## BaCo₂S₃ [Cmcm, orthorhombic], Se_S defect (4-fold site), 1 in 12
HSE06 results
net spin magnetization integrated over the cell: 24 μ_B
maximum spin magnetic moment on a single atom: 2.467 μ_B

## LiBa2GaS4 [P21/m], Br substituting for S (site 1 of 3), 1 in 16
PBEsol results
net spin magnetization integrated over the cell: 1 μ_B
maximum spin magnetic moment on a single atom: 0.203 μ_B

## SrHfV2O8 [C2/m], N substituting for O (site 2 of 3), 1 in 32
PBEsol results
net spin magnetization integrated over the cell: 1 μ_B
maximum spin magnetic moment on a single atom: 0.520 μ_B

## ferroelectric orthorhombic HfO₂, Sc_Hf defect, 1 in 8
PBEsol results
net spin magnetization integrated over the cell: 0.969 μ_B
maximum spin magnetic moment on a single atom: 0.190 μ_B